{"compound": "orthorhombic ZnMgTe₂", "space_group": "Pmn2₁", "method": "r2SCAN+rVV10", "Mg-projected mean phonon frequency [cm⁻¹]": 234, "Zn-projected mean phonon frequency [cm⁻¹]": 135, "Te-projected mean phonon frequency [cm⁻¹]": 104}